[GW (G0W0@PBE)] CaHBr (P63/mmc), on the lattice of CaHI: calculated smallest valence-to-conduction band gap at the same k-point = 5.981 eV